DFT results

Q: What does DD-PBE0 on HSE06 geometries give for Be at an interstitial site paired with P incorporated on the N sublattice (Be<sub>i</sub>–P<sub>N</sub>) in α-GaN (charge +1, spin 1/2, about Cs symmetry, nucleus: Ga with 4 N at 1.94 to 2.09 Å and 1 Be at 2.40 Å, 2.4 Å from the atom with the most spin, mean of 2 alike) (remark: this charge is never the stable one)?
A: The nuclear quadrupole coupling constant (NQCC) of gallium-69 is 30.2 MHz and the site spin magnetisation (Voronoi-cell integration) is 0.051 electrons.

Task: estimate the DD-PBE0 on HSE06 geometries result for Ta incorporated on the Hf sublattice paired with Ga incorporated on the Hf sublattice (Ta<sub>Hf</sub>–Ga<sub>Hf</sub>) in ordered Hf<sub>0.5</sub>Zr<sub>0.5</sub>O<sub>2</sub> in Pc (polar orthorhombic phase, Hf and Zr in alternate (001) planes, charge +1, spin 1/2, about C1 symmetry, nucleus: Ga with 6 O at 1.97 to 2.05 Å, part of the defect, 2.02 Å from the atom with the most spin) (remark: a lower, rearranged state exists).
Answer: nuclear quadrupole coupling constant (NQCC) of gallium-69 12.9 MHz and site spin magnetisation (Voronoi-cell integration) -0.009 electrons

Q: What does HSE06 hybrid DFT give for La incorporated on the Al sublattice paired with Ga incorporated on the Al sublattice (La<sub>Al</sub>–Ga<sub>Al</sub>) in α-Al<sub>2</sub>O<sub>3</sub> (charge +1, spin 1/2, about C1 symmetry, nucleus: Ga with 5 O at 1.82 to 2.12 Å, part of the defect, 2.36 Å from the atom with the most spin)?
A: The nuclear quadrupole coupling constant (NQCC) of gallium-69 is 27.7 MHz, the η<sub>Q</sub> is 0.79, the site spin magnetisation (Voronoi-cell integration) is -0.006 electrons, the l = 0 projected spin population in the atom's PAW sphere is -0.003 electrons, the l = 1 component of the spin population in the atom's PAW sphere is -0.007 electrons and the d contribution to the site's PAW-sphere spin magnetisation is 0.001 electrons.

Q: What does DD-PBE0 on HSE06 geometries give for Li incorporated on the Ga sublattice paired with Cl incorporated on the O sublattice (Li<sub>Ga</sub>–Cl<sub>O</sub>) in beta-Ga<sub>2</sub>O<sub>3</sub> (charge +1, spin 1, on the Ga site with 4 O at a mean 1.84 Å and the O site with 3 Ga at a mean 1.91 Å, about Cs symmetry, nucleus: Ga with 4 O at 1.81 to 1.86 Å, 3.26 Å from the atom with the most spin)?
A: The nuclear quadrupole coupling constant (NQCC) of gallium-69 is -23.3 MHz and the site spin magnetisation (Voronoi-cell integration) is -0.004 electrons.

Q: What does DD-PBE0 on HSE06 geometries give for N incorporated on the O sublattice paired with N incorporated on the O sublattice (N<sub>O</sub>–N<sub>O</sub>) in indium gallium zinc oxide InGaZnO<sub>4</sub> in P2/m (Ga and Zn ordered in rows, charge +1, spin 1/2, on the O site with 2 Ga and 2 Zn at a mean 1.99 Å and the O site with 2 Ga and 2 Zn at a mean 1.99 Å, about C2h symmetry, nucleus: Ga with 5 O at 1.88 to 2.16 Å, 3.55 Å from the atom with the most spin, mean of 4 alike) (remark: the sign means little, as η is near 1)?
A: The nuclear quadrupole coupling constant (NQCC) of gallium-69 is -8.60 MHz.

Q: What does HSE06 hybrid DFT give for Ga on Al's site next to a vacancy of N in wurtzite AlN in P63mc (charge 0, spin 1/2, about C1 symmetry, nucleus: Ga with 3 N at 1.97 to 2.00 Å, part of the defect and with the most spin) (remark: the sign means little, as η is near 1)?
A: The nuclear quadrupole coupling constant (NQCC) of gallium-69 is 9.90 MHz and the η<sub>Q</sub> is 0.93.

Q: What does PBEsol on HSE06 geometries give for an O vacancy paired with Ga incorporated on the Ge sublattice (V<sub>O</sub>–Ga<sub>Ge</sub>) in argutite (GeO<sub>2</sub>) (charge 0, spin 1/2, about Cs symmetry, nucleus: Ga with 5 O at 1.86 to 1.95 Å, part of the defect, 2.95 Å from the atom with the most spin) (remark: this charge is never the stable one)?
A: The nuclear quadrupole coupling constant (NQCC) of gallium-69 is 24.2 MHz and the site spin magnetisation (Voronoi-cell integration) is 0.072 electrons.

Q: What does HSE06 hybrid DFT give for Ga incorporated on the Si sublattice paired with antisite C on the Si sublattice (Ga<sub>Si</sub>–C<sub>Si</sub>) in 4H-SiC (4H polytype, charge 0, spin 1/2, on the hexagonal site of Si and the quasi-cubic site of Si, about Cs symmetry, nucleus: Ga with 4 C at 1.97 to 2.20 Å, part of the defect, 2.2 Å from the atom with the most spin)?
A: The nuclear quadrupole coupling constant (NQCC) of gallium-69 is 58.7 MHz, the η<sub>Q</sub> is 0.00, the site spin magnetisation (Voronoi-cell integration) is 0.054 electrons, the l = 0 projected spin population in the atom's PAW sphere is -0.008 electrons, the l = 1 component of the spin population in the atom's PAW sphere is 0.048 electrons and the d contribution to the site's PAW-sphere spin magnetisation is 0.017 electrons.

Task: estimate the DD-PBE0 on HSE06 geometries result for Ga incorporated on the Zn sublattice paired with Cu incorporated on the Zn sublattice (Ga<sub>Zn</sub>–Cu<sub>Zn</sub>) in zincite (ZnO) (charge +1, spin 1/2, about C1 symmetry, nucleus: Ga with 4 O at 1.84 to 1.87 Å, part of the defect, 3.37 Å from the atom with the most spin).
Answer: nuclear quadrupole coupling constant (NQCC) of gallium-69 -7.44 MHz and site spin magnetisation (Voronoi-cell integration) 0.000 electrons